formula & system & theory & Ru–O(carboxyl) bond length [Å] & Ru–OH distance [Å] & shortest ruthenium–water bond length [Å] & longest Ru–OH2 bond length [Å] \\
\hline
aqueous [Ru(C2O4)(OH)(H2O)3]⁻ & octahedral, singlet, ligand bound by 2 carboxyl O; ligand, in any protonation state: oxalate & B3LYP-D4/C-PCM with no outer waters & 2.088 & 2.073 & 2.177 & 2.212 \\